Crystal  Space group  Functional  Largest atomic spin magnetic moment [μB]
TiVO3  R3c  DFT-r2SCAN  1.895